[PET-OMat-S (machine-learned potential)] SrHfC4 (C2/m, no. 12): compression modulus = 105 GPa
[DFT-PBEsol] Ni5AuSn2 (Amm2, no. 38): volume = 13 Å³ per atom
[DFT (LDA)] hexagonal LaCl3, ε_biax = -2.4% in the (0001) plane: volume = 24 Å³ per atom
[PBEsol+D3(BJ)] wurtzite ZnS, under biaxial strain of -1.5% in the (0001) plane, other dimensions fixed: calculated electronic band gap = 2.4 eV; vs experiment: unstrained ZnS (2H, P63mc): band gap = 3.91 eV (2 K, gap at Gamma)